| crystal | system | functional | remark | film energy relative to the polar orthorhombic phase (Pca2_1) film [meV per formula unit] |
|---|---|---|---|---|
| polar orthorhombic (Pca21) HfO2 | clamped to the polar phase's (011) plane at +2% biaxial strain, in its own lowest orientation | HSE06 on r2SCAN+rVV10 geometries | not checked against measurements | -0.1 |